Simulation summary

1. PdP2 (C2/c), -0.8% uniaxial strain along [001]: B3PW91 calculated minimum direct energy gap 1.850 eV